First-principles data

[PET-OMat-S (machine-learned potential)] SnPb2TeO4Br2 (space group Amm2), -2.4% biaxial strain in the (100) plane: energy difference ΔE with respect to the unstrained lattice = 6.802 meV per atom, average in-plane normal stress (+ tensile, − compressive) = -2.222 GPa
[r2SCAN+rVV10] LaRuPtSi2 (space group P4/nmm): density of states N(E) averaged over approximately EF ± 0.2 eV = 0.408 states/eV per atom